a-In-Ga-O (cation ratio In:Ga = 2:1), In atom (bonded to 5 O; to 6 O without the defect; 2.28 Å from the defect) at an O vacancy (charge 0; the missing O was bonded to 3 In; nearest metals In at 1.6 Å, In at 1.9 Å, In at 2.3 Å, In at 3.3 Å and In at 3.5 Å); LAK on r²SCAN geometries (remark: such values missed their lab check, which had only other elements; a learned potential made the glass); quadrupole coupling C_Q of ¹¹⁵In: -101 MHz
non-crystalline In–Ga–Zn oxide with [In]:[Ga]:[Zn] = 10:1:1, In atom (bonded to 5 O; 3.53 Å from the defect) at an O vacancy (charge 0; the missing O was bonded to 2 In and 1 Ga; nearest metals Ga at 1.5 Å, In at 1.6 Å, In at 2.3 Å, In at 3.2 Å and In at 3.5 Å); r2SCAN meta-GGA (remark: such values missed their lab check, which had only other elements; a learned potential made the glass); quadrupole coupling C_Q of ¹¹⁵In: -217 MHz; field-gradient asymmetry η: 0.60
amorphous In-Ga-Zn oxide (In:Ga:Zn = 3:1:2), In atom (bonded to 6 O; 2.79 Å from the defect) at interstitial H (charge -1; as a hydroxyl; nearest metals Ga at 2.3 Å, In at 2.6 Å, In at 2.8 Å, In at 2.8 Å and Ga at 3.0 Å); r2SCAN meta-GGA (remark: such values missed their lab check, which had only other elements; a learned potential made the glass; it may ionize in a larger cell; metals trap two of the electrons, and in HSE06 such forms are almost never as stable as charge +1); quadrupole coupling C_Q of ¹¹⁵In: -97 MHz; field-gradient asymmetry η: 0.51
a-In-Zn-O (cation ratio In:Zn = 5:1), In atom (with a share of the trapped electrons; neighbours O at 2.09, 2.11, 2.16 and 2.19 Å; nearest metal Zn at 2.98 Å; 2.12 Å from the defect) at an O vacancy (charge 0; the missing O was bonded to 3 In and 1 Zn; nearest metals In at 2.1 Å, Zn at 2.1 Å, In at 2.1 Å, In at 2.4 Å and In at 3.8 Å); HSE06 on r²SCAN geometries (remark: such values missed their lab check, which had only other elements; a learned potential made the glass; it may ionize in a larger cell); quadrupole coupling C_Q of ¹¹⁵In: 158 MHz; field-gradient asymmetry η: 0.73
a-In-Zn-O (cation ratio In:Zn = 2:1), In atom (bonded to 5 O; 3.52 Å from the defect) at an O vacancy (charge +2; the missing O was bonded to 2 In and 2 Zn; nearest metals Zn at 2.1 Å, In at 2.4 Å, Zn at 2.5 Å, In at 2.7 Å and In at 3.2 Å); HSE06 on r²SCAN geometries (remark: such values missed their lab check, which had only other elements; a learned potential made the glass); quadrupole coupling C_Q of ¹¹⁵In: 211 MHz
low-density a-InGaZnO$_4$ (ρ = 5.24 g/cm³), In atom (bonded to 6 O; 3.35 Å from the defect) at an O vacancy holding one H (charge -1; as H on metal; the missing O was bonded to 2 In and 1 Zn; nearest metals In at 1.5 Å, In at 1.8 Å, Zn at 2.1 Å, Ga at 3.3 Å and Zn at 3.5 Å); HSE06 on r²SCAN geometries (remark: such values missed their lab check, which had only other elements; a learned potential made the glass; it may ionize in a larger cell; metals trap two of the electrons, and in HSE06 such forms are almost never as stable as charge +1); quadrupole coupling C_Q of ¹¹⁵In: -122 MHz
non-crystalline In–Ga–Zn oxide with [In]:[Ga]:[Zn] = 5:1:3, In atom (bonded to 5 O at 2.09 to 2.23 Å), non-defective cell, melt-quench realization 6; HSE06 on r²SCAN geometries (remark: such values missed their lab check, which had only other elements; a learned potential made the glass); quadrupole coupling C_Q of ¹¹⁵In: 246 MHz
non-crystalline In–Ga–Zn oxide with [In]:[Ga]:[Zn] = 2:3:1, In atom (bonded to 6 O at 2.03 to 2.26 Å), non-defective cell, melt-quench realization 5; HSE06 on r²SCAN geometries (remark: such values missed their lab check, which had only other elements; a learned potential made the glass); quadrupole coupling C_Q of ¹¹⁵In: -230 MHz
non-crystalline In–Ga–Zn oxide with [In]:[Ga]:[Zn] = 3:2:1, In atom (bonded to 5 O at 2.00 to 2.32 Å), non-defective cell, melt-quench realization 5; HSE06 on r²SCAN geometries (remark: such values missed their lab check, which had only other elements; a learned potential made the glass); quadrupole coupling C_Q of ¹¹⁵In: -309 MHz
amorphous In-Ga oxide (In:Ga = 1:2), In atom (bonded to 6 O; 3.70 Å from the defect) at interstitial H (charge -1; as a hydroxyl; nearest metals Ga at 2.5 Å, Ga at 2.6 Å, In at 2.7 Å, In at 3.2 Å and Ga at 3.2 Å); LAK on r²SCAN geometries (remark: such values missed their lab check, which had only other elements; a learned potential made the glass; metals trap two of the electrons, and in HSE06 such forms are almost never as stable as charge +1); quadrupole coupling C_Q of ¹¹⁵In: -128 MHz
a-In-Zn-O (cation ratio In:Zn = 1:3), In atom (bonded to 5 O at 2.08 to 2.22 Å), non-defective cell, melt-quench realization 5; HSE06 on r²SCAN geometries (remark: such values missed their lab check, which had only other elements; a learned potential made the glass); quadrupole coupling C_Q of ¹¹⁵In: -163 MHz
a-In-Zn-O (cation ratio In:Zn = 1:5), In atom (bonded to 6 O at 2.16 to 2.31 Å), non-defective cell, melt-quench realization 3; HSE06 on r²SCAN geometries (remark: such values missed their lab check, which had only other elements; a learned potential made the glass); quadrupole coupling C_Q of ¹¹⁵In: 178 MHz
a-In-Ga-O (cation ratio In:Ga = 1:1), In atom (bonded to 6 O at 2.07 to 2.48 Å), non-defective cell, melt-quench realization 5; r2SCAN meta-GGA (remark: such values missed their lab check, which had only other elements; a learned potential made the glass); quadrupole coupling C_Q of ¹¹⁵In: 160 MHz; field-gradient asymmetry η: 0.38
amorphous In-Ga-Zn oxide (In:Ga:Zn = 4:1:1), In atom (with a share of the trapped electrons; neighbours O at 2.07, 2.22, 2.26 and 2.28 Å; nearest metal In at 2.83 Å; 1.9 Å from the defect) at an O vacancy holding one H (charge -1; as H on metal; the missing O was bonded to 3 In and 1 Zn; nearest metals In at 1.9 Å, Zn at 2.2 Å, In at 2.3 Å, In at 2.5 Å and Ga at 3.2 Å); LAK on r²SCAN geometries (remark: such values missed their lab check, which had only other elements; a learned potential made the glass; it may ionize in a larger cell; metals trap two of the electrons, and in HSE06 such forms are almost never as stable as charge +1); quadrupole coupling C_Q of ¹¹⁵In: -360 MHz; field-gradient asymmetry η: 0.46
amorphous In-Ga oxide (In:Ga = 3:1), In atom (bonded to 6 O; 3.09 Å from the defect) at interstitial H (charge +1; as a hydroxyl; nearest metals Ga at 2.4 Å, In at 2.6 Å, In at 2.7 Å, In at 2.9 Å and In at 3.1 Å); LAK on r²SCAN geometries (remark: such values missed their lab check, which had only other elements; a learned potential made the glass); quadrupole coupling C_Q of ¹¹⁵In: -162 MHz
amorphous In-Ga-Zn oxide (In:Ga:Zn = 2:1:1), In atom (bonded to 6 O; 3.20 Å from the defect) at interstitial H (charge +1; as a hydroxyl; nearest metals Ga at 2.3 Å, In at 2.6 Å, In at 2.8 Å, Ga at 3.1 Å and In at 3.2 Å); HSE06 on r²SCAN geometries (remark: such values missed their lab check, which had only other elements; a learned potential made the glass; includes a lasting rearrangement of the glass); quadrupole coupling C_Q of ¹¹⁵In: -226 MHz